First-principles data

compound	space group	system	theory	remark	result
CdBiAsO₅	P1̄, triclinic	-3% (001) biaxial strain	r2SCAN meta-GGA	-	longest O bond length in the first coordination shell 2.440 Å; out-of-plane strain ε⊥ for the (001) orientation 1.937 %
SrHfO₃ (strontium hafnate)	Cmcm, orthorhombic	-	HSE06 hybrid DFT	-	longest O bond length in the first coordination shell 2.073 Å
titanite-type CaGe2O5	C2/c	-1.2% biaxial strain in the (100) plane	r2SCAN meta-GGA	-	longest O bond length in the first coordination shell 1.959 Å; out-of-plane strain ε⊥ for the (100) orientation 0.556 %
C₁₄H₁₄Cl₂N₂OZn	P1̄, triclinic	pressurized to 3 GPa	r2SCAN+D3(BJ)	-	longest O bond length in the first coordination shell 1.433 Å; volumetric strain -14.62 %
LaBiIn₂O₆	Pmn2₁, orthorhombic	-	DFT (PBEsol)	-	longest O bond length in the first coordination shell 2.548 Å
IrMoO₅	Amm2, orthorhombic	pressurized to 6 GPa	r2SCAN meta-GGA	-	longest O bond length in the first coordination shell 2.054 Å; volumetric strain -2.624 %
BaPbTi₂O₆	Amm2, orthorhombic	-	r2SCAN meta-GGA	-	longest O bond length in the first coordination shell 1.998 Å
TiCr₂NbO₈	C222, orthorhombic	pressurized to 4.5 GPa	r2SCAN meta-GGA	-	longest O bond length in the first coordination shell 1.999 Å; volumetric strain -2.261 %
C₁₀H₉NO₂	P2₁, monoclinic	-	r2SCAN+D3(BJ)	-	longest O bond length in the first coordination shell 1.215 Å
ScVTa₂O₈	P2, monoclinic	+1.5% (001) biaxial strain	r2SCAN meta-GGA	-	longest O bond length in the first coordination shell 2.170 Å; out-of-plane strain ε⊥ for the (001) orientation -1.322 %
wurtzite-derived β-copper gallium oxide	-	[001] axis strained uniaxially by -1.6%	r2SCAN meta-GGA	-	longest O bond length in the first coordination shell 2.214 Å; mean transverse normal strain 0.702 %
OF₂ (oxygen difluoride)	Pnma, orthorhombic	pressurized to 6 GPa	r2SCAN+D3(BJ)	doubtful	longest O bond length in the first coordination shell 1.414 Å
C₄H₆N₄O₃Se₂	P1̄, triclinic	-	r2SCAN+D3(BJ)	-	longest O bond length in the first coordination shell 1.614 Å
CH₃F₂NOS	P1̄, triclinic	pressurized to 0.5 GPa	r2SCAN+D3(BJ)	-	longest O bond length in the first coordination shell 1.415 Å; volumetric strain -4.343 %
y-yttrium disilicate	-	+0.5% (010) biaxial strain	r2SCAN meta-GGA	-	longest O bond length in the first coordination shell 1.682 Å; out-of-plane strain ε⊥ for the (010) orientation -0.406 %
C32H22O2	P21/c	at 2 GPa	HSE06+D3	-	longest O bond length in the first coordination shell 1.364 Å; volumetric strain -11.86 %
C₆H₇N₃OS	P2₁/c, monoclinic	pressurized to 2 GPa	HSE06+D3	-	longest O bond length in the first coordination shell 1.251 Å; volumetric strain -11.64 %
CaIrO3-type magnesium metagermanate	-	pressurized to 4 GPa	HSE06 hybrid DFT	-	longest O bond length in the first coordination shell 2.019 Å; volumetric strain -1.995 %
CaSeO₃ (calcium selenite)	P2₁/c, monoclinic	-1.5% (010) biaxial strain	r2SCAN meta-GGA	-	longest O bond length in the first coordination shell 1.725 Å; out-of-plane strain ε⊥ for the (010) orientation 0.695 %
Bi₂RuTiO₆	C2/m, monoclinic	pressurized to 16 GPa	r2SCAN meta-GGA	-	longest O bond length in the first coordination shell 1.967 Å; volumetric strain -9.100 %
RuO₂ (ruthenium dioxide)	C2/m, monoclinic	-0.5% (001) biaxial strain	r2SCAN meta-GGA	-	longest O bond length in the first coordination shell 1.995 Å; out-of-plane strain ε⊥ for the (001) orientation 0.739 %
ScVO3	Pnma	-	HSE06 hybrid DFT	-	longest O bond length in the first coordination shell 2.398 Å
C4H4O2	P-1	at 2 GPa	HSE06+D3	-	longest O bond length in the first coordination shell 1.237 Å; volumetric strain -11.91 %